formula  space group  case  method  remark  result
HfTi2SiO8  Imm2, no. 44  neutral titanium vacancy (VTi) (site 2 of 2), cell size N_atoms = 48  r2SCAN  doubtful: the cell's symmetry or starting geometry may have kept it from a lower structure  largest atomic spin magnetic moment 0.573 μ_B
2H-BaNiO3  P6_3/mmc, no. 194  arsenic at the nickel position (AsNi), substituted fraction x = 1/6  r2SCAN  -  a-axis length 5.665 Å; lattice constant c 4.821 Å; doped-site bond distance d_avg, averaged over the 6 nearest neighbours 1.842 Å; relative change in volume per atom 1.435 %
Zr4Sn2CN  P-3m1, no. 164  (11-20)-oriented surface, 5.0 Å thick film  r2SCAN  -  workfunction 3.2 eV
LaYSc2O8  Cm, no. 8  -  r2SCAN  doubtful: two programs disagree under PBEsol  directionally averaged hole effective mass (harmonic mean) 2.260 m₀
SrPd2GaSi  P4/nmm, no. 129  indium at the silicon position (InSi), substituted fraction x = 1/8  r2SCAN  -  energy of substitution 0.0 eV
SrIrZnSn  R3m, no. 160  indium at the tin position (InSn), substituted fraction x = 1/8  HSE06  -  mean density of states in a window of roughly ±0.4 eV centred on EF 0.368 states/eV per atom
ordered In0.5Al0.5As0.25Sb0.75  P3m1, no. 156  neutral arsenic on the antimony site (AsSb) (site 1 of 3), 32-atom cell, μi = μi(pure element)  PBEsol  -  defect formation energy -0.3 eV
Rb4AuBr3  Cmmm, no. 65  neutral interstitial oxygen (O_i), 32-atom cell, μi = μi(pure element)  r2SCAN  -  defect formation energy -1.0 eV
CaCO3  P-1, no. 2  (001)-oriented surface, 18.7 Å thick film  HSE06  -  mean NN distance 1.487 Å; vertical distance between the film's topmost and bottommost nuclei 16.82 Å; smallest interatomic separation 1.270 Å
Zn6Se5Te  Cm, no. 8  neutral selenium vacancy (VSe) (site 1 of 5), 36-atom cell, μi = μi(pure element)  PBEsol  -  defect formation energy 3.4 eV
ordered InTe0.4Se0.4S0.2  R3m, no. 160  phosphorus at the sulfur position (PS), substituted fraction x = 1/4  r2SCAN+D4+SOC  doubtful: it includes the strain energy of another functional's geometry  energy of substitution 0.6 eV
Y4ScAlO9  P2_1/c, no. 14  -  PBEsol  -  volume 14 A^3/atom
ZnAl  P4/nmm, no. 129  (100)-oriented surface, 7.0 Å thick film  r2SCAN  doubtful  mean density of states in a window of roughly ±0.2 eV centred on EF 0.398 states/eV per atom
Sc3GaN  Pm-3m, no. 221  -  r2SCAN  -  a-axis length 4.369 Å
SrSnF6  Fm-3m, no. 225  gallium at the tin position (GaSn), substituted fraction x = 1/4  r2SCAN  -  total spin magnetic moment of the cell 1 μ_B; largest atomic spin magnetic moment 0.163 μ_B
NbPt3  -  (100) film, about 9 Å thick  HSE03  -  workfunction 5.0 eV
RbAgHgTe2  C2/m  -  r2SCAN  -  directionally averaged hole effective mass (harmonic mean) 0.227 m₀
Ni2AuSe3  P-3m1, no. 164  silver at the gold position (AgAu), substituted fraction x = 1/6  HSE06  -  energy of substitution -0.4 eV
Nb5Si4  P63/mcm  As substituting for Si (8-fold site), 1 in 16  r2SCAN+SOC  -  mean density of states in a window of roughly ±0.4 eV centred on EF 0.524 states/eV per atom
Y2Al3Si2  C2/m, no. 12  -  HSE06  doubtful: it includes the strain energy of another functional's geometry  formation energy per atom -0.6 eV atom⁻¹
La6RhCo  R-3  -  SevenNet-0 (machine-learned potential)  -  C44 5.81 GPa; Poisson's ratio (Voigt–Reuss–Hill average) 0.424; polycrystalline P-wave velocity 2.545 km s⁻¹; aggregate shear-wave velocity VS 0.925 km s⁻¹; Debye characteristic temperature from elastic data 98.07 K
CoNiGe2  Pmn2_1, no. 31  (010)-oriented surface, 10.6 Å thick film  r2SCAN  -  mean NN distance 2.331 Å; vertical distance between the film's topmost and bottommost nuclei 9.662 Å; smallest interatomic separation 2.317 Å
BeCu2I4  I-42m  -  r2SCAN+D4  -  formation energy per atom -0.6 eV atom⁻¹
NbRhAu  I4mm, no. 107  (110)-oriented surface, 9.5 Å thick film  HISS  -  calculated electronic band gap 0.0 eV